DFT results

According to r2SCAN with HSE06 band edges, a substitutional In impurity at the Hf site in tetragonal hafnium dioxide [P42/nmc, No. 137] (Δμ_i = 0 for all elements, relative to the elemental phases) (remark: not checked against measurements) has a formation energy with Fermi level in mid gap of 5.88 eV and a most stable charge with Fermi level in mid gap of -1 e. At the PBEsol on r2SCAN geometries level, Y at an Ti site in a-TiN (site average) (remark: not checked against measurements; a learned potential made the glass; sites were chosen for an easy hop of the host's atom) shows a binding energy to a neighbouring Ti vacancy (positive if they attract) of 0.31 eV, a barrier to hop into a neighbouring Ti vacancy of 1.01 eV and an activation energy of the vacancy hop relative to Ti's own (barrier difference less binding) of -0.69 eV. At the DFT-r2SCAN level, a Si-site vacancy in tetragonal ditantalum silicide [I4/mcm, No. 140] (remark: not checked against measurements) shows a migration volume (along c) of 2.7 Å³, a Vineyard attempt frequency (along c) of 3.0 THz and a magnitude of the saddle's imaginary frequency (along c) of 5.7 THz. According to r2SCAN with HSE06 band edges, Ag on Zn's site in wurtzite ZnO [P63mc] (remark: a further charge may be stable; this method missed its lab check) has a highest stable charge of 0.00 e and a lowest stable charge of -1 e. According to r2SCAN + transition-state theory, H at an interstitial site in low-density amorphous InGaZnO4, ρ = 5.24 g cm⁻³ (168-atom supercell, sample 6) (remark: a learned potential made the glass; the activation energy is too high, to judge by measurements) has an activation energy of the defect's diffusivity (charge +1, 100 to 400 °C) of 1.48 eV and a log10 of the diffusivity's Arrhenius prefactor in cm²/s (charge +1, 100 to 400 °C) of -1.3. At the DD-r2SCAN level, a Ga-vacancy complex in diamond cubic elemental silicon [Fd-3m, No. 227] (overall spin moment 0 μB when the defect charge is +1, 1 μB when it is 0) (remark: such values missed their lab check) shows a vertical emission energy if radiative (electron capture at charge +1) of 0.82 eV, a vertical photoionization energy (electron release from charge 0) of 1.06 eV, a vertical emission energy if radiative (hole capture at charge 0) of 0.09 eV and a vertical photoionization energy (hole release from charge +1) of 0.33 eV. According to r2SCAN+rVV10, the removal of one surface atom as AlCl3(g) on AlN(10-10), with one OH on each top Al and one H on each top N, after adsorbing 6.5 HCl per nm² (lateral cell area of 0.93 nm²) (remark: not checked against measurements; a rebuilt layer, which a real surface needn't reach; an upper bound; the starting surface has a lower form) has a removal energy (at the easiest site found, with any ligands taken from the surface) of 5.33 eV. According to DFT (LDA), Ga/Nb co-doped tetragonal ZrO2 (P42/nmc) with 12.5% Ga and 12.5% Nb on the cation sites (fully relaxed, single Zr24Ga4Nb4O64 SQS) (remark: not checked against measurements; the tetragonal cell is distorted, and is tetragonal only on average; the cell is held, and may deform if free) has a mean optical permittivity of 5.62. According to DD-r2SCAN, a substitutional S impurity at the Si site in 4H-carborundum [P63mc, No. 186] (Si_k site, net magnetic moment 1 μB when the charge is +1 and 0 μB when it is 0) (remark: the same atoms are lower as another defect; such values missed their lab check) has a vertical emission energy if radiative (electron capture at charge +1) of 0.67 eV, a vertical photoionization energy (electron release from charge 0) of 1.55 eV, a vertical emission energy if radiative (hole capture at charge 0) of 1.95 eV and a vertical photoionization energy (hole release from charge +1) of 2.84 eV. At the r2SCAN with HSE06 band edges level, an interstitial Cr atom in corundum-type gallia (under the most favourable growth conditions for the dopant, Δμ_Cr = -1.13 eV relative to the elemental phase) (remark: a lower state may be missing; an unsure finite-size correction; not checked against measurements) shows a formation energy with Fermi level at valence band top (charge +6) of -8.58 eV, a formation energy with Fermi level at valence band top (charge +5) of -8.32 eV, a formation energy with Fermi level at valence band top (charge +4) of -7.92 eV, a formation energy with Fermi level at valence band top (charge +3) of -7.04 eV and a formation energy with Fermi level in mid gap of -0.08 eV. At the rev-vdW-DF2 level, the reaction Ru(EtCp)(dmpd)* → Ru(dmpd)* + (EtCp)* on Ru(10-15) (dmpd: 2,4-dimethylpentadienyl) (remark: this method puts whole depositions too far uphill) shows a reaction energy (each species adsorbed separately) of -1.84 eV. At the transition-state theory on HSE06-D3(BJ)//r2SCAN+rVV10 level, the reaction Hf(MeCp)2Me(OMe) → Hf(MeCp)2(OMe)* + Me* (Hf(MeCp)2Me(OMe) = methoxo(methyl)bis(methylcyclopentadienyl)hafnium) on OH-covered Cu2O(100) (5.6 bridging OH per nm²), a model for native Cu oxide (10 Pa gas pressure, 1.43 nm² cell) (remark: r2SCAN+rVV10 missed its lab check on sticking probabilities; with estimated vibrations) shows a log10 of the rate constant of the reaction from the adsorbed state in s⁻¹ (250 °C) of 0.9. According to one-shot HSE06 on r2SCAN+rVV10 orbitals and geometries, a free-standing (010) film of 6 cation layers cut from polar orthorhombic (Pca21) Hf0.5Zr0.5O2 (polar axis c, Hf and Zr in alternate planes, with 1 × (O added as a peroxide) on each face per 27 Å² cell) (remark: not checked against measurements; the k-mesh can miss a band edge) has an ionisation energy (face with the higher vacuum level) of 8.18 eV, an ionisation energy (face with the lower vacuum level) of 8.08 eV, an electron affinity (face with the higher vacuum level) of 2.79 eV, an electron affinity (face with the lower vacuum level) of 2.68 eV and a computed band gap (counting any surface states) of 5.39 eV. According to rev-vdW-DF2, C2H5* on Al-terminated γ-TiAl(110) (simulation cell of 1.37 nm² in the surface plane) (remark: not checked against measurements; the surface itself rearranges; at best metastable in rev-vdW-DF2; may be far too high, as forms that rebuild the surface were set aside) has a mean formation energy per adsorbate (9.5 per nm², against CH4(g) and H2(g)) of 1.82 eV. At the PBEsol ΔSCF on r2SCAN+rVV10 geometries level, an N atom (bonded to 3 Cu of the surface) of adsorbed atomic N on adsorbate-free Cu(111) (adsorbate coverage of 1.14 per nm²) (remark: not checked against measurements) shows a core-level N 1s binding-energy shift (relative to N bonded to 3 H in gaseous NH3, after adding the adsorbate-free surface's work function) of -4.59 eV. At the harmonic transition-state theory on r2SCAN+rVV10//rev-vdW-DF2 level, the reaction SiBrI2* → SiI2* + Br* on Si-terminated tetragonal WSi2(112) (remark: the same calculation in rev-vdW-DF2 missed its lab check on barriers; a pose with a barely broken bond is lower; the saddle has no imaginary mode on a rigid slab) shows a log10 of the backward rate constant in s⁻¹ (300 °C, per site at unit coverages) of 6.0. At the DFT-r2SCAN level, an O atom (bonded to 4 In; 3.07 Å from the defect) at an O vacancy holding one H (charge +1; as H on metal; the missing O was bonded to 3 In; nearest metals In at 2.0 Å, In at 2.1 Å, In at 2.2 Å, In at 3.7 Å and In at 3.7 Å) in a-InGaO (In:Ga = 3:1) (remark: not checked against measurements; a learned potential made the glass; without the cell's charged background, about 0.2 eV higher per unit of positive charge; with the core hole its sign may differ) shows an initial-state O 1s binding-energy shift (relative to its element's mean in the defect-free film) of 0.34 eV and an initial-state O 1s binding-energy shift (relative to the same atom without the defect) of 0.23 eV. According to transition-state theory on HSE06-D3(BJ)//r2SCAN+rVV10, tricarbonyl(1,3-cyclohexadiene)ruthenium adsorbed on a full inhibitor layer of bis(dimethylamino)dimethylsilane (bound by SiMe2(NMe2)2 + H* → SiC4H12N* + C2H7N; 2.1 per nm²) on amorphous SiO2 surface bearing 4.1 OH groups per nm² (lateral cell area: 1.45 nm²) (remark: not checked against measurements; one patch of a glass that a learned potential made; the slab has a lower form; with estimated vibrations) has a Arrhenius activation energy of molecular desorption (250 °C) of 0.67 eV, a log10 of the rate constant of molecular desorption in s⁻¹ (150 °C) of 10.0, a log10 of the rate constant of molecular desorption in s⁻¹ (250 °C) of 11.6 and a log10 of the rate constant of molecular desorption in s⁻¹ (350 °C) of 12.6. At the HSE06 (relaxed in HSE06) + transition-state theory with r2SCAN prefactors level, interstitial H in amorphous In-Ga-Zn oxide (In:Ga:Zn = 3:1:2) (mean over samples) (remark: a learned potential made the glass; the activation energy is too high, to judge by measurements) shows a log10 of the defect's diffusivity in cm²/s (at 100 °C, Fermi level at the conduction band minimum, with trapping at charge -1) of -18.0, a log10 of the defect's diffusivity in cm²/s (at 200 °C, Fermi level at the conduction band minimum, with trapping at charge -1) of -14.5, a log10 of the defect's diffusivity in cm²/s (at 300 °C, Fermi level at the conduction band minimum, with trapping at charge -1) of -12.2 and a log10 of the defect's diffusivity in cm²/s (at 400 °C, Fermi level at the conduction band minimum, with trapping at charge -1) of -10.6. At the PBEsol + Boltzmann transport with a constant relaxation time level, Zr2Al [I4/mcm] (r2SCAN structure) (remark: the same calculation in r2SCAN missed its lab check on Hall coefficients for a constant mean free path) shows an ordinary weak-field Hall coefficient at 295 K (negative if electron-like) (field along a) of 1.47 ×10⁻¹⁰ m³/C, an ordinary weak-field Hall coefficient at 295 K (negative if electron-like) (field along c) of 3.51 ×10⁻¹⁰ m³/C and an ordinary weak-field Hall coefficient at 295 K (negative if electron-like) (averaged over directions) of 2.15 ×10⁻¹⁰ m³/C. At the rev-vdW-DF2 level, the reaction chain-C6* → CCCCC* + C* on Al/Co-terminated CoAl(110) (chain-C6: a chain of bare carbon atoms) (remark: not checked against measurements) shows a reaction energy (each species adsorbed separately) of 0.06 eV. According to r2SCAN+rVV10//rev-vdW-DF2, the reaction NbCp(CO)* → Nb(CO)* + (Cp)* on Si-terminated NbSi2(10-12) (remark: the same calculation in rev-vdW-DF2 missed its lab check; the surface itself rearranges; the barrier may be too low, as DFT didn't follow the whole path) has an activation barrier from the adsorbed reactant of 3.06 eV. At the HSE06 ΔSCF on HSE06+D3(BJ) geometries level, a B atom (bonded to 3 N at 1.44 Å; 1.8 Å into the h-BN from the interface) in a stack of h-BN on monolayer MoS2 (remark: atoms' shifts narrowly missed their lab check; one small model of the interface) shows a core-level B 1s binding-energy shift (relative to the mean line inside the h-BN) of -0.08 eV. At the RPBE level, the asymmetric 53° grain boundary (-3 -15 1)/(-1 -15 3) in C49 ZrSi2 (remark: not checked against measurements; a lower structure may exist) shows a grain boundary energy of 1.17 J/m². According to HSE06-D3(BJ)//r2SCAN+rVV10, the reaction O-H* + WF6 → O-WF5* + HF (first ligand exchange) on hydroxyl-terminated α-Al2O3(0001), 15.3 bridging OH per nm² (1.37 nm² slab cell) (remark: not checked against measurements) has an adsorption energy before reaction (negative if bound) of -0.83 eV, a reaction energy (from the separated reactants to the separated products) of -0.76 eV, a reaction energy (from the separated reactants to the separated products, at the best site found) of -0.82 eV, a reaction energy (from the separated reactants to the adsorbed products, before desorption) of -1.43 eV and a desorption energy of the gaseous product of 0.68 eV. According to non-spin-polarized r2SCAN+rVV10//rev-vdW-DF2 in VASP, the reaction SiClF* → SiCl* + F* on CoSi2(111) (remark: the same calculation in rev-vdW-DF2 missed its lab check; these minima needn't be the lowest) has a forward barrier from the local minimum just before the transition state of 1.010 eV and a reverse barrier from the local minimum just after the transition state of 0.232 eV. At the DFT-r2SCAN level, β-Ga2O3 (C2/m) with Ta on 2.5% of the Ga sites (9.5×10²⁰ cm⁻³) (periodic array of neutral dopants, site beside 6 O, at the undoped r2SCAN lattice) (remark: not checked against measurements) shows a mean linear lattice strain if the cell were freed of 0.411 %, a lattice strain along a if the cell were freed of 0.314 %, a lattice strain along b if the cell were freed of 0.578 %, a lattice strain normal to a and b if the cell were freed of 0.342 %, a linear lattice strain per dopant density of 4.32 Å³ and a computed change in the band gap from the dopants' lattice strain alone of -0.097 eV. According to DFT (LDA), Pca2₁ HfO2 with 6.25% Al on cation sites, compensated by vacancies on 1.56% of O sites ((001) film, +2% biaxial strain, Hf30Al2O63 SQS cell, homogeneous polarization switching via Pbcm with O crossing the cation planes) (remark: the same calculation in r2SCAN+rVV10 missed its lab check; real films switch at far lower fields) has an intrinsic coercive field from the path's steepest slope (forward) of 19.7 MV/cm and an intrinsic coercive field from the path's steepest slope (backward) of 16.5 MV/cm. At the RPBE level, H2O2 on a (2×1)-O overlayer at threefold hollows on Mo(110), θ_O = 1/2 ML (intact molecule, surface coverage 0.89 nm^-2) (remark: at best metastable, as a reacted form is lower in r2SCAN+rVV10) shows a shortest bond from adsorbate O to surface Mo of 2.46 Å. At the rev-vdW-DF2 level, SiH2(NMe2)2 adsorbed on bare C54-TiSi2(001) (intact molecule, surface coverage 0.64 nm^-2) (remark: the thin slab distorts; the surface is metastable, as it has a lower form) shows a shortest bond from adsorbate N to surface Ti of 2.19 Å. At the r2SCAN ΔSCF on HSE06 geometries level, a Hf atom (bonded to 7 O at 2.10 to 2.23 Å; 6.0 Å into the amorphous HfO2 from the interface) in a stack of non-crystalline HfO2 layer over a non-crystalline In2O3 underlayer (remark: atoms' shifts narrowly missed their lab check; one small model of the interface; the frozen core made Hf's shifts 21% too large in test molecules) shows a core-level Hf 4f binding-energy shift (relative to the mean line inside the amorphous HfO2) of -0.07 eV. At the r2SCAN+rVV10 level, one Kr atom in amorphous Si4O5N2 (at one cell's bottleneck, in a ring of 8 Si, 4 N and 4 O atoms, centred 1.77 Å from the nearest atom of the undisturbed glass, closest contact Kr to O 2.53 Å) (remark: not checked against measurements; a learned potential made the glass) shows a barrier to permeation (highest point of the easiest path through the glass, relative to the free gas) of 3.81 eV, a barrier to diffusion (highest point of the easiest path through the glass, relative to the lowest site) of 3.66 eV and a zero-point correction to the barrier to permeation of 0.02 eV.